Computed values

compound & symmetry & case & observed & method & remark & result \\
\hline
ZnSiN2 & R3m & - & - & PBEsol on HSE06 bands + spin-orbit coupling & doubtful & c-axis μ$_p$ at room temperature 11.58 cm²/Vs; μ$_p$ normal to the strained plane at room temperature 11.58 cm²/Vs \\
wurtzite boron phosphide & - & under 8 GPa pressure & BP (F-43m) at ambient pressure: hole mobility 500 cm²/(V s) (300 K, drift mobility, purest material) & PBEsol on HSE06 bands + spin-orbit coupling & - & c-axis μ$_p$ at room temperature 1591 cm²/Vs \\
ordered Ga$_{0.5}$Al$_{0.5}$P & P$\bar{4}$m2 & - & - & PBEsol on HSE06 bands + spin-orbit coupling & doubtful & c-axis μ$_p$ at room temperature 128.9 cm²/Vs \\
wurtzite gallium phosphide & P6$_3$mc & - & GaP (sphalerite, F-43m): hole mobility 150 cm²/(V s) (293 K) & PBEsol on HSE06 bands + spin-orbit coupling & - & c-axis μ$_p$ at room temperature 171.0 cm²/Vs \\